DFT results

## initially clean amorphous Al2O3 after adsorption of 5.4 HCl/nm², lateral cell area of 1.11 nm²
r²SCAN+rVV10 results
remark: a rebuilt layer, which a real surface needn't reach; one patch of a glass that a learned potential made
modification-induced vacuum level shift, measured against the potential deep inside the slab: 1.35 eV

## antipolar Pbca Hf0.5Zr0.5O2 co-doped with 6.25% Al and 6.25% Sc on the cation sublattice and charge-compensated by 3.12% vacancies on the O sublattice, zero pressure, one Hf14Zr14Al2Sc2O62 SQS
r²SCAN+rVV10 results
remark: not checked against measurements
shortest axis of the pseudocubic unit cell: 5.007 Å
second-longest pseudocubic lattice parameter: 5.045 Å
maximum pseudocubic lattice parameter: 5.198 Å

## electron-impact fragmentation of PS2 gas into the cation PS⁺ and the atomic anion S⁻
CCSD(T)//ωB97X-D3(BJ) results
remark: not checked against measurements
0 K thermochemical threshold energy: 8.94 eV

## anatase TiO2 with 1 B for Ti and 1 interstitial H in 8 formula units, lowest arrangement found, stress-free, space group P1, the ideal anatase cell's axes a ≤ b, single domain at 0 K and fixed strain
r²SCAN+rVV10 with PBEsol's Born charges and ε∞ results
remark: this method missed its lab check; the cell is polar, so this may be a frozen ferroelectric's response
isotropic average of the static dielectric tensor: 39.6
static k-value in the a direction: 48.7
static permittivity εb: 50.0
zero-frequency relative permittivity for E ∥ c: 20.0